Calculated properties

Q: What does r²SCAN+rVV10 give for monoclinic Ba₂Cu₂HfSe₅ (C2/m)?
A: The bulk modulus B0 is 53 GPa.

Task: estimate the r²SCAN result for the (100) surface of Al2SeS2 (Cc) (remark: perhaps lowered by a distortion).
Answer: surface energy σ 0.61 J/m²

Task: estimate the r²SCAN result for monoclinic MgIrO₄ (110) (P2/c) (remark: on (110), nearest to O).
Answer: DFT-r2SCAN reaction barrier for H₂ dissociation starting from the free molecule and clean surface 0.516 eV and activation barrier Ea for H₂(ads) dissociation calculated with the r2SCAN functional 0.72 eV

Q: What does the study of a defect (r²SCAN+rVV10, against HSE06's band edges) give for a beryllium interstitial defect in monoclinic BaBi₂O₄ (C2/m)?
A: The defect formation energy for a midgap Fermi level, minimized over the allowed atomic chemical potentials is 0.92 eV and the interstitial formation energy at mid-gap (elemental reference) is -2.83 eV.